Simulation summary

Task: estimate the r2SCAN meta-GGA result for Fe₅NiPdPt (Amm2) ((001) plane strained biaxially by +1%).
Answer: net magnetization 2.00 μB per atom

Task: estimate the r2SCAN meta-GGA result for CGeSn (P2/c).
Answer: energy relative to the ordered I41md structure -112.0 meV/atom

Task: estimate the vdW-DF2 result for Sc2CrPt9 (P4/mmm).
Answer: DOS within ~0.4 eV of EF 0.835 states/eV per atom, spin polarization around the Fermi energy 30.33 % and maximum spin magnetic moment on a single atom 2.658 μ_B

Task: estimate the r2SCAN meta-GGA result for Hg₅Te₇Zn₂ (R-3m).
Answer: a-axis lattice constant 4.226 Å, unit-cell edge length c 73.24 Å, crystal density 8.912 g/cm3 and avg. NN distance rNN 2.976 Å

Q: What does r2SCAN meta-GGA give for C₄H₇BrINTe₂ (Cc)?
A: The formation energy is -0.08 eV/atom.

Task: estimate the GFN1-xTB (tight binding) result for Nb₆V (R-3).
Answer: frequency of the lowest Γ-point optical mode (negative values denote imaginary frequencies) 83.54 cm^-1

Task: estimate the OFR2 result for CrO₄Sc (I4₁/amd) (ferromagnetic).
Answer: DOS within ~0.4 eV of EF 0.362 states/eV per atom, spin polarization around the Fermi energy 97.21 % and maximum spin magnetic moment on a single atom 0.930 μ_B

Task: estimate the LC-ωPBE result for LuScCu2O2Se2 (P4mm) (at 5 GPa).
Answer: calculated band gap 7.11 eV

Q: What does r2SCAN meta-GGA give for Hf₃Nb (Cmcm) (remark: doubtful)?
A: The DOS within ~0.2 eV of EF is 0.919 states/eV per atom.

Q: What does rVV10 give for Se₂Sn (P6₃/mmc) (remark: doubtful)?
A: The DOS within ~0.2 eV of EF is 0.316 states/eV per atom and the relative energy vs. the I4/mcm polymorph is 115.6 meV/atom.

Task: estimate the HSE06 hybrid DFT result for AlCoCuRu (P4mm) ([001]–[110] shear strain: +6.75%).
Answer: calculated band gap 0.00 eV

Q: What does DFT (PBEsol) give for L12 Fe₃Ga?
A: The net magnetization is 1.71 μB per atom.